First-principles data

a-GeAsTeS (atomic ratio Ge:As:Te:S = 7:7:63:23) was studied in r2SCAN+rVV10 (remark: a learned potential made the glass; the alloy has partly unmixed; its conductivities tend to be high), where its κ_min (Cahill-Pohl, 300 K) equals 0.25 W/mK, its Cahill minimum lattice thermal conductivity κ_min at high temperature equals 0.25 W/mK, its longitudinal speed of sound equals 2.23 km s⁻¹ and its shear wave speed equals 1.20 km s⁻¹.
a-GeTeSe (atomic ratio Ge:Te:Se = 19:73:8) was studied in r2SCAN+rVV10 (remark: a learned potential made the glass; its conductivities tend to be high), where its κ_min (Cahill-Pohl, 300 K) equals 0.22 W/mK, its Cahill minimum lattice thermal conductivity κ_min at high temperature equals 0.22 W/mK, its longitudinal speed of sound equals 2.08 km s⁻¹ and its shear wave speed equals 1.11 km s⁻¹.
a-Hf–Al–Si–O (16.1 at.% Hf, 10.5 at.% Al, 8.4 at.% Si and 64.9 at.% O) was studied in r2SCAN+rVV10 (remark: a learned potential made the glass), where its κ_min (Cahill-Pohl, 300 K) equals 1.0 W/mK, its Cahill minimum lattice thermal conductivity κ_min at high temperature equals 1.2 W/mK, its longitudinal speed of sound equals 5.28 km s⁻¹ and its shear wave speed equals 2.86 km s⁻¹.
amorphous As23Se61Te16 was studied in r2SCAN+rVV10 (remark: a learned potential made the glass; its conductivities tend to be high), where its κ_min (Cahill-Pohl, 300 K) equals 0.24 W/mK, its Cahill minimum lattice thermal conductivity κ_min at high temperature equals 0.25 W/mK, its longitudinal speed of sound equals 2.10 km s⁻¹ and its shear wave speed equals 1.11 km s⁻¹.